HSE06 run on tetragonal As2Mn2Zr (I4/mmm) finished: density of states within about 0.2 eV of the Fermi level = 0.451 states/eV per atom, spin polarisation near the Fermi level = -35.42 %, largest spin moment on one atom = 3.927 μB
r2SCAN run on La2MnCoSi6 (Amm2) finished: density of states within about 0.2 eV of the Fermi level = 0.406 states/eV per atom
PET-MAD-S 1.6 (machine-learned potential) run on rhombohedral Ca2HgSe4Zn (R3m) finished: shear modulus (Hill average) = 7.76 GPa, Young's modulus (Hill average) = 21.86 GPa, elastic constant C11 = 55.65 GPa, elastic constant C12 = 29.27 GPa, elastic constant C13 = 29.48 GPa, elastic constant C33 = 79.02 GPa
r2SCAN run on AgCuHgSnS4 (I-4) (remark: without LO-TO splitting) finished: highest zone-center phonon = 334 cm-1